HfTi4N5 [Immm], at 2 GPa / optB88-vdW / mean density of states in a window of roughly ±0.2 eV centred on EF 0.423 states/eV per atom
HfCd₃ [I4/mmm] / DFT (r2SCAN) / mean density of states in a window of roughly ±0.2 eV centred on EF 0.388 states/eV per atom
HfSTe, 2D sheet / RPBE / mean density of states in a window of roughly ±0.2 eV centred on EF 0.222 states/eV per atom
RuAl [P-6m2] / DFT-PBE / mean density of states in a window of roughly ±0.2 eV centred on EF 0.536 states/eV per atom / ⟨vF⟩ 6.137 10⁵ m/s
WTiSe₂Te₂ [P-6m2] / r²SCAN+D3(BJ) / mean density of states in a window of roughly ±0.2 eV centred on EF 0.285 states/eV per atom
IrCuAl₄ [P4/mmm] / DFT-PBEsol / mean density of states in a window of roughly ±0.2 eV centred on EF 0.410 states/eV per atom
L10 AuCu, (001) in-plane biaxial strain of +0.5% / DFT (LDA) / mean density of states in a window of roughly ±0.2 eV centred on EF 0.280 states/eV per atom / average of the two in-plane principal stresses (tension taken as positive) 0.784 GPa
PdCu₄Al₄Sn [Cm], (001) in-plane biaxial strain of +0.5% / DFT-PBE (remark: doubtful: the k-mesh, or the interpolation on it, may be too coarse) / mean density of states in a window of roughly ±0.2 eV centred on EF 0.235 states/eV per atom
NiPdGeSi [Pm] / DFT-PBEsol / mean density of states in a window of roughly ±0.2 eV centred on EF 0.259 states/eV per atom
SiSn [Imm2] / revPBE (remark: doubtful) / mean density of states in a window of roughly ±0.2 eV centred on EF 0.055 states/eV per atom
RbAu₃NI [P3m1] / DFT-PBE (remark: doubtful: it relaxed to a cell whose proportions differ from the given one's by over 8%) / mean density of states in a window of roughly ±0.2 eV centred on EF 0.062 states/eV per atom
LuIn₃ [Pm-3m], (001) in-plane biaxial strain of -2.4% / PBE+D3 / mean density of states in a window of roughly ±0.2 eV centred on EF 0.417 states/eV per atom / E_strained − E_unstrained 8.814 meV/atom / average of the two in-plane principal stresses (tension taken as positive) -2.865 GPa
ScTaN₂ [P6₃/mmc] / WC / mean density of states in a window of roughly ±0.2 eV centred on EF 0.017 states/eV per atom
Cd₂SbI [R-3m], at the lattice parameters of Cd₂AsI / rev-vdW-DF2 / mean density of states in a window of roughly ±0.2 eV centred on EF 0.295 states/eV per atom / ⟨vF⟩ 7.728 10⁵ m/s
InAlNSb [R3m] / DFT (LDA) / mean density of states in a window of roughly ±0.2 eV centred on EF 0.240 states/eV per atom
RuCuAg [I4mm], (110) in-plane biaxial strain of +1.5% / DFT-PBE / mean density of states in a window of roughly ±0.2 eV centred on EF 0.885 states/eV per atom / ⟨vF⟩ 3.944 10⁵ m/s
CuSiO₃ [Pmn2₁] / DFT-PBE / mean density of states in a window of roughly ±0.2 eV centred on EF 0.367 states/eV per atom
LaCoO₃ [Imma], -4.5% equibiaxial strain in (010), other strain components zero / DFT (LDA) / mean density of states in a window of roughly ±0.2 eV centred on EF 0.638 states/eV per atom / degree of spin polarisation around EF -55.45 % / largest atomic spin magnetic moment 0.888 μ_B
Ti₄CN₃ [Cmmm] / TPSS / mean density of states in a window of roughly ±0.2 eV centred on EF 0.366 states/eV per atom
CoCu₃ [Cmmm] / WC / mean density of states in a window of roughly ±0.2 eV centred on EF 0.685 states/eV per atom / ⟨vF⟩ 3.421 10⁵ m/s / degree of spin polarisation around EF -47.50 % / largest atomic spin magnetic moment 1.343 μ_B
Au₂Cu₂In₃Sn [Pmm2], (010) in-plane biaxial strain of -1% / DFT-PBE (remark: doubtful) / mean density of states in a window of roughly ±0.2 eV centred on EF 0.338 states/eV per atom / E_strained − E_unstrained 0.311 meV/atom
C15 ZrMn₂ [Fd-3m], magnetic ordering: ferromagnetic / DFT (LDA) / mean density of states in a window of roughly ±0.2 eV centred on EF 1.205 states/eV per atom / degree of spin polarisation around EF 33.80 % / largest atomic spin magnetic moment 0.727 μ_B
LaAlGe [P-6m2], at the lattice parameters of LaGaGe / DFT-PBEsol (remark: doubtful) / mean density of states in a window of roughly ±0.2 eV centred on EF 0.162 states/eV per atom
Bi₂CoNiO₆ [P4mm] / DFT-PBE / mean density of states in a window of roughly ±0.2 eV centred on EF 0.465 states/eV per atom / degree of spin polarisation around EF -48.13 % / largest atomic spin magnetic moment 0.838 μ_B